Calculated properties

When OF$_{2}$ (oxygen difluoride) (I4$_{1}$/amd, tetragonal) (pressure: 2 GPa) is calculated with HSE06+D3, the lowest optical phonon at the zone centre (negative if imaginary) is -34.63 cm⁻¹.
When Al$_{5}$N$_{4}$P (Imm2, orthorhombic) is calculated with HSE06, the formation energy is -1.16 eV/atom.
We ran r2SCAN on BaLaMg$_{2}$ (P4/mmm, tetragonal) and found that its lowest optical phonon at the zone centre (negative if imaginary) is -30.26 cm⁻¹.
When ScTi2PtN (I4/mcm) is calculated with SevenNet-0 (machine-learned potential), the elastic constant C11 is 254.7 GPa, the elastic constant C12 is 141.9 GPa, the elastic constant C13 is 112.6 GPa, the elastic constant C33 is 225.8 GPa and the elastic constant C44 is -19.55 GPa.
We ran r2SCAN+rVV10 on PtCu2 (Cmcm) and found that its computed band gap is 0.00 eV.
When TaW2Mo (Imm2) is calculated with HSEsol, the computed band gap is 0.00 eV.
When Ta$_{2}$NbCN$_{2}$ (Cm, monoclinic) is calculated with PBEsol, the longitudinal speed of sound in a polycrystal is 7.016 km/s, the transverse speed of sound in a polycrystal is 4.134 km/s and the elastic Debye temperature is 616.5 K.
When PbTa$_{2}$O$_{6}$ (lead metatantalate) (P4/mmm, tetragonal) is calculated with r2SCAN, the computed band gap is 2.64 eV.